DFT results

Task: estimate the PBE, unrelaxed result for CrF6Mn2 [P4_2/mnm].
Answer: average altermagnetic spin-splitting energy at the PBE level 0.079 eV, maximum altermagnetic spin splitting (PBE) 0.20 eV and highest magnetic moment on any atomic site at the PBE level 4.11 μ_B

Q: What does PBE, unrelaxed give for AuBaO5Ru [Cmcm]?
A: The average altermagnetic spin-splitting energy at the PBE level is 0.010 eV, the maximum altermagnetic spin splitting (PBE) is 0.05 eV and the highest magnetic moment on any atomic site at the PBE level is 1.11 μ_B.

Q: What does PBE, unrelaxed give for AlO4Ru [I4_1md]?
A: The average altermagnetic spin-splitting energy at the PBE level is 0.086 eV, the maximum altermagnetic spin splitting (PBE) is 0.40 eV, the PBE current spin polarization along the optimal direction is 48 % and the highest magnetic moment on any atomic site at the PBE level is 0.83 μ_B.

Task: estimate the PBE, unrelaxed result for Fe2S3 (iron sesquisulfide) [R-3c].
Answer: average altermagnetic spin-splitting energy at the PBE level 0.060 eV, maximum altermagnetic spin splitting (PBE) 0.64 eV, PBE current spin polarization along the optimal direction 0.0 % and highest magnetic moment on any atomic site at the PBE level 2.69 μ_B

Q: What does PBE, unrelaxed give for MnO2 (manganese dioxide) [I4/m]?
A: The average altermagnetic spin-splitting energy at the PBE level is 0.072 eV, the maximum altermagnetic spin splitting (PBE) is 0.59 eV and the highest magnetic moment on any atomic site at the PBE level is 2.31 μ_B.